First-principles data

Cu2GeSe0.733S2.267 [#44], substitutionally disordered alloy / HSE06 / separation between the VBM and the conduction-band edge close to wave vector (0, 1, 0.27) 0.52 eV
Ca4Al6O12S [I-43m], at 300 K / r²SCAN / phonon frequency below which 50% of the heat is carried 55 cm⁻¹ / phonon frequency below which 90% of the heat is carried 289 cm⁻¹
HgIn4As4Se [#160] / r2SCAN+rVV10 / root-mean-square displacement of Hg along one axis at 0 K 0.048 Å / root-mean-square displacement of In along one axis at 0 K 0.043 Å / root-mean-square displacement of As along one axis at 0 K 0.044 Å / root-mean-square displacement of Se along one axis at 0 K 0.046 Å
Ga2AlSb3 [I-4m2], Sb vacancy, site 2c at 0 0.5 0.25 / DD-RSH-CAM (remark: further charges may be stable) / (+1/-1) thermodynamic transition level above the valence band edge 0.41 eV / (+1/-1) thermodynamic transition level below the conduction band edge 0.86 eV
TaCoIrCu [#216] / r²SCAN / mean spins by Hirshfeld partitioning (Co) 1.30 μB
BaRu2O8 [#12] / r²SCAN / spin-wave stiffness constant D 159 meV Å² / exchange stiffness coefficient 0.71 pJ/m
valentinite (antimony trioxide), Cu interstitial, in the growth that favours it most / r2SCAN with HSE06 band edges / charge-state +1 formation energy (E_F at the VB maximum) -0.26 eV
AgGe2As3 [#9] / r²SCAN / rms vibrational amplitude of Ag in the a direction at 298 K 0.129 Å / root mean square displacement (RMSD) of Ag along the crystallographic b axis at 298 K 0.135 Å / Ag c-axis RMS displacement at 298 K 0.139 Å / rms vibrational amplitude of Ge in the a direction at 298 K 0.099 Å / root mean square displacement (RMSD) of Ge along the crystallographic b axis at 298 K 0.098 Å / Ge c-axis RMS displacement at 298 K 0.099 Å
Ta2RhAu [I4/mmm], 197Au Mössbauer spectrum / r²SCAN / Au quadrupole splitting -1.48 mm/s / principal component of the electric field gradient at the gold site -14.0 ×10²¹ V/m² / gold electric field gradient (EFG) asymmetry parameter 0.00
Hf2Ti3N4 [#164] / r²SCAN / elastic constant C44 137 GPa
SrB2O4 [Pbcn], Be on B's site / HSE06 (remark: further charges may be stable) / (+1/0) thermodynamic transition level above the valence band edge 0.47 eV / (+1/0) thermodynamic transition level below the conduction band edge 6.36 eV
ScPt2Zn3 [#191] / r²SCAN / principal component of the electric field gradient at the platinum site 7.60 ×10²¹ V/m² / platinum electric field gradient (EFG) asymmetry parameter 0.00